DFT results

When PbSnS$_2$ in R$\bar{3}$m is calculated with HISS, the V/N is 25.4 Å3/atom.

We ran HISS on Nb$_2$IrCo$_3$ in R$\bar{3}$m and found that its lowest optical phonon frequency at Γ (imaginary shown as negative) is -91.68 cm^-1.

We ran r2SCAN+rVV10 on PtNiGeSi in Pmn21 and found that its V/N is 14.2 Å3/atom.

We ran r2SCAN meta-GGA on TiCoS$_2$ in P$\bar{3}$1m and found that its total magnetic moment per atom is 0.75 μB/atom.